Calculated properties

Task: estimate the DFT (r2SCAN) result for an In atom (neighbours O at 2.08, 2.09, 2.12 and 2.23 Å; H at 1.84 Å; nearest metal Zn at 2.92 Å; 1.84 Å from the defect) at interstitial H (charge -1; as H on metal; nearest metals In at 1.8 Å, In at 1.9 Å, Zn at 2.8 Å, Zn at 3.0 Å and Zn at 3.3 Å) in low-density non-crystalline InGaZnO4 (mass density 5.24 g/cm³) (remark: not checked against measurements; a learned potential made the glass; usually not the lowest form at this charge; includes a lasting rearrangement of the glass; without the cell's charged background, about 0.2 eV higher per unit of positive charge; with the core hole its sign may differ).
Answer: initial-state ΔBE(In 1s) vs. the In mean in the defect-free film -0.39 eV and ΔEB(In 1s, initial state) with respect to the same site in the defect-free cell -0.18 eV